Calculated properties

We ran PBEsol on r2SCAN geometries on Ga-site In at the (0001) ESF in hexagonal gallium nitride (GaN) (P63mc) (defect charge of 0) (remark: not checked against measurements) and found that its segregation energy (on the site nearest the fault plane, negative if bound) is 0.008 eV and its segregation energy (on the lowest site near the fault, negative if bound) is 0.000 eV.
We ran PBEsol on r2SCAN geometries on Cu-site Ni at the (111) ESF in cubic copper (Cu) (Fm-3m) (remark: not checked against measurements) and found that its segregation energy (on the site nearest the fault plane, negative if bound) is 0.016 eV and its segregation energy (on the lowest site near the fault, negative if bound) is 0.008 eV.
When Se substituting for Ru at the I2 intrinsic stacking fault on (0001) in hexagonal ruthenium (Ru) (P63/mmc) is calculated with r2SCAN (remark: not checked against measurements; the reference site may not be converged), the segregation energy (on the site nearest the fault plane, negative if bound) is -0.775 eV.
When Ti substituting for Si at the (111) coherent twin boundary in cubic silicon carbide (SiC) (F-43m) (rotational twin, charge state 0) is calculated with r2SCAN (remark: not checked against measurements), the segregation energy (on the site nearest the fault plane, negative if bound) is 0.014 eV, the segregation energy (on the lowest site near the fault, negative if bound) is -0.080 eV and the change in the fault energy per 1% of sites (estimated for a dilute random solution) is -0.6 mJ/m².
When Al-site Fe at the (111) ISF in cubic aluminum arsenide (AlAs) (F-43m) (defect charge of 0) is calculated with r2SCAN (remark: not checked against measurements), the segregation energy (on the site nearest the fault plane, negative if bound) is -0.003 eV, the segregation energy (on the lowest site near the fault, negative if bound) is -0.013 eV and the change in the fault energy per 1% of sites (estimated for a dilute random solution) is -0.1 mJ/m².
When B on Ge's site at the coherent twin boundary on (111) in Ge (Fd-3m) (charge -1) is calculated with HSE06 on r2SCAN geometries (VASP) (remark: not checked against measurements), the segregation energy (on the site nearest the fault plane, negative if bound) is 0.064 eV and the segregation energy (on the lowest site near the fault, negative if bound) is 0.003 eV.
When Ag-site Ca at the (111) ISF in cubic silver (Ag) (Fm-3m) is calculated with PBEsol on rescaled r2SCAN geometries (VASP) (remark: not checked against measurements), the segregation energy (on the site nearest the fault plane, negative if bound) is -0.032 eV.
We ran RPBE on r2SCAN geometries on the Al vacancy at the top of the slip by [001] on (110) in RuAl (Pm-3m) (remark: not checked against measurements; the reference site may not be converged; the straight path's top, though a path that relaxes sideways is lower) and found that its segregation energy (on the site nearest the fault plane, negative if bound) is -0.524 eV.
When Sn substituting for As at the (111) coherent twin boundary in cubic boron arsenide (BAs) (F-43m) (rotational twin, charge state -1) is calculated with HSE06 on r2SCAN geometries (VASP) (remark: not checked against measurements; uncertain by about 0.005 eV from the potential step across the fault), the segregation energy (on the site nearest the fault plane, negative if bound, from the side of the polar fault on which the guest's energy is lower) is -0.085 eV.
We ran r2SCAN+rVV10 on rescaled rev-vdW-DF2 geometries on As in place of one Si atom 0.6 Å below the Co/Si-terminated CoSi(100) surface (remark: the same calculation in rev-vdW-DF2 missed its lab check on pure metals; the slab may have a lower magnetic state) and found that its segregation energy (from the like site 4.4 Å deep, negative if this site is favored) is -0.93 eV.
We ran RPBE on r2SCAN geometries on Zn on Rh's site at the coherent twin boundary on (111) in Rh (Fm-3m) (remark: not checked against measurements) and found that its segregation energy (on the site nearest the fault plane, negative if bound) is -0.075 eV.
When Ga-site Cd at the (111) ISF in cubic gallium phosphide (GaP) (F-43m) (defect charge of -1) is calculated with r2SCAN (VASP) (remark: not checked against measurements; uncertain by about 0.005 eV from the potential step across the fault), the segregation energy (on the site nearest the fault plane, negative if bound, from the side of the polar fault on which the guest's energy is lower) is -0.046 eV.